Computed values

* trinickel silicide (Pm-3m), interstitial rhenium (Re(i)) diffusion: r²SCAN rhenium Bader net charge in the minimum-energy state 0.06 e, magnetic moment of Re in the lowest-energy state 0.55 μ_B, relaxation volume in the lowest-energy state 24.4 Å3, nearest rhenium-nickel separation in the lowest-energy state 2.52 Å, nearest rhenium-silicon separation in the lowest-energy state 2.57 Å
* Re substituted at the W position in non-crystalline W36Si14N50, averaged over the different sites: r²SCAN (remark: a learned potential made the glass) q_Bader(Re) 0.56 e, Bader volume of Re 16.2 Å3, magnetic moment per Re atom 0 μ_B, distance from Re to its nearest neighbor 2.03 Å